Calculated properties

According to HSE06 on r2SCAN geometries, an O atom (bonded to 3 Ga; 3.09 Å from the defect) at interstitial H (charge +1; as a hydroxyl; nearest metals Ga at 2.4 Å, Ga at 2.5 Å, Ga at 2.6 Å, Ga at 2.8 Å and Ga at 3.1 Å) in amorphous In-Ga oxide (In:Ga = 1:5) (remark: such values missed their lab check; a learned potential made the glass; includes a lasting rearrangement of the glass) has a ¹⁷O QCC (C_Q) of 7.41 MHz.